{"compound": "In-Ga-O in the amorphous phase (In:Ga at. ratio 2:1)", "system": "O atom (bonded to 2 In and 1 Ga; 2.53 Å from the defect) at interstitial H (charge -1; as a hydroxyl; nearest metals In at 2.6 Å, In at 2.6 Å, In at 2.8 Å, In at 2.9 Å and In at 3.3 Å)", "method": "LAK on r2SCAN geometries", "remark": "such values missed their lab check; a learned potential made the glass; metals trap two of the electrons, and in HSE06 such forms are almost never as stable as charge +1", "NQCC C_Q for ¹⁷O [MHz]": 4.03}
{"compound": "In-Zn-O in the amorphous phase (In:Zn at. ratio 2:1)", "system": "O atom (bonded to 4 In; 3.57 Å from the defect) at an O vacancy holding one H (charge +1; as H on metal; the missing O was bonded to 4 In; nearest metals In at 1.9 Å, In at 2.4 Å, In at 2.4 Å, In at 2.8 Å and Zn at 3.5 Å)", "method": "DFT (r2SCAN)", "remark": "such values missed their lab check; a learned potential made the glass", "NQCC C_Q for ¹⁷O [MHz]": -1.68, "EFG asymmetry parameter η": 0.49}
{"compound": "amorphous multicomponent oxide with In, Ga and Zn cations in a mole ratio of 2:3:1", "system": "O atom (bonded to 3 Ga; 2.54 Å from the defect) at interstitial H (charge +1; as a hydroxyl; nearest metals Ga at 2.4 Å, Ga at 2.5 Å, In at 2.7 Å, Ga at 2.9 Å and Ga at 3.0 Å)", "method": "DFT (r2SCAN)", "remark": "such values missed their lab check; a learned potential made the glass; the sign means little, as η is near 1", "NQCC C_Q for ¹⁷O [MHz]": 4.12, "EFG asymmetry parameter η": 0.90}
{"compound": "In-Zn-O in the amorphous phase (In:Zn at. ratio 5:1)", "system": "O atom (of a hydroxyl; neighbours Zn at 1.98 Å (which has 4 O), Zn at 2.12 Å (5 O), In at 2.21 Å (6 O); H at 1.026 Å; 1.03 Å from the defect) at interstitial H (charge +1; as a hydroxyl; nearest metals Zn at 2.5 Å, Zn at 2.5 Å, In at 2.7 Å, In at 2.7 Å and In at 2.8 Å)", "method": "LAK on r2SCAN geometries", "remark": "such values missed their lab check; a learned potential made the glass; the sign means little, as η is near 1", "NQCC C_Q for ¹⁷O [MHz]": 3.58, "EFG asymmetry parameter η": 0.93}
{"compound": "amorphous multicomponent oxide with In, Ga and Zn cations in a mole ratio of 2:1:2", "system": "O atom (bonded to 1 In, 1 Ga and 1 Zn; to 2 In, 1 Ga and 1 Zn without the defect; 2.66 Å from the defect) at interstitial H (charge +1; as a hydroxyl; nearest metals Zn at 2.4 Å, Zn at 2.5 Å, Zn at 2.5 Å, In at 2.6 Å and In at 3.0 Å)", "method": "LAK on r2SCAN geometries", "remark": "such values missed their lab check; a learned potential made the glass; includes a lasting rearrangement of the glass", "NQCC C_Q for ¹⁷O [MHz]": 4.28}
{"compound": "In-Zn-O in the amorphous phase (In:Zn at. ratio 1:1)", "system": "O atom (bonded to 4 Zn; 2.72 Å from the defect) at interstitial H (charge -1; as H on metal; nearest metals Zn at 1.6 Å, In at 1.9 Å, Zn at 2.2 Å, In at 3.2 Å and In at 3.2 Å)", "method": "DFT (r2SCAN)", "remark": "such values missed their lab check; a learned potential made the glass; usually not the lowest form at this charge", "NQCC C_Q for ¹⁷O [MHz]": 2.75, "EFG asymmetry parameter η": 0.55}
{"compound": "amorphous Ga-Zn oxide (Ga:Zn = 1:1)", "system": "O atom (bonded to 2 Ga and 1 Zn; 3.48 Å from the defect) at an O vacancy holding one H (charge +1; as H on metal; the missing O was bonded to 2 Ga and 1 Zn; nearest metals Ga at 1.8 Å, Ga at 2.7 Å, Zn at 3.0 Å, Zn at 3.5 Å and Ga at 3.6 Å)", "method": "DFT (r2SCAN)", "remark": "such values missed their lab check; a learned potential made the glass", "NQCC C_Q for ¹⁷O [MHz]": 5.32, "EFG asymmetry parameter η": 0.68}
{"compound": "amorphous Ga-Zn oxide (Ga:Zn = 5:1)", "system": "O atom (bonded to 3 Ga at 1.84 to 1.93 Å), defect-free, quenched sample 8", "method": "DFT (r2SCAN)", "remark": "such values missed their lab check; a learned potential made the glass", "NQCC C_Q for ¹⁷O [MHz]": 4.77, "EFG asymmetry parameter η": 0.17}
{"compound": "amorphous multicomponent oxide with In, Ga and Zn cations in a mole ratio of 2:1:3", "system": "O atom (bonded to 1 In and 3 Zn; 2.65 Å from the defect) at an O vacancy holding one H (charge -1; as H on metal; the missing O was bonded to 2 In and 2 Zn; nearest metals Zn at 1.7 Å, In at 1.8 Å, Zn at 2.0 Å, In at 2.4 Å and In at 3.5 Å)", "method": "HSE06 on r2SCAN geometries", "remark": "such values missed their lab check; a learned potential made the glass; it may ionize in a larger cell; metals trap two of the electrons, and in HSE06 such forms are almost never as stable as charge +1", "NQCC C_Q for ¹⁷O [MHz]": -3.04}
{"compound": "amorphous InGaZnO4 (cooled at 270 K/ps)", "system": "O atom (bonded to 2 In and 1 Zn; 3.45 Å from the defect) at an O vacancy with one H 3.5 Å away (charge -1; as H on metal; the missing O was bonded to 1 In and 3 Zn; the metals nearest to the vacant site are In at 1.6 Å, In at 1.8 Å, Zn at 2.0 Å, Zn at 3.6 Å and In at 3.9 Å)", "method": "HSE06 on r2SCAN geometries", "remark": "such values missed their lab check; a learned potential made the glass; metals trap two of the electrons, and in HSE06 such forms are almost never as stable as charge +1; includes a lasting rearrangement of the glass", "NQCC C_Q for ¹⁷O [MHz]": 3.80}
{"compound": "Ga-Zn-O in the amorphous phase (Ga:Zn at. ratio 2:1)", "system": "O atom (bonded to 2 Ga and 2 Zn; 3.98 Å from the defect) at an O vacancy with two H 3.4 and 5.8 Å away (charge +2; as one H on metal and a hydroxyl; the missing O was bonded to 2 Ga and 1 Zn; the metals nearest to the vacant site are Ga at 1.7 Å, Ga at 2.0 Å, Zn at 2.2 Å, Ga at 3.3 Å and Zn at 3.4 Å)", "method": "LAK on r2SCAN geometries", "remark": "such values missed their lab check; a learned potential made the glass; includes a lasting rearrangement of the glass", "NQCC C_Q for ¹⁷O [MHz]": -2.72}
{"compound": "Ga-Zn-O in the amorphous phase (Ga:Zn at. ratio 1:2)", "system": "O atom (bonded to 4 Zn; 2.70 Å from the defect) at an O vacancy holding one H (charge +1; as H on metal; the missing O was bonded to 1 Ga and 3 Zn; nearest metals Ga at 1.7 Å, Zn at 2.2 Å, Zn at 2.3 Å, Zn at 2.6 Å and Zn at 3.4 Å)", "method": "HSE06 on r2SCAN geometries", "remark": "such values missed their lab check; a learned potential made the glass", "NQCC C_Q for ¹⁷O [MHz]": 1.29}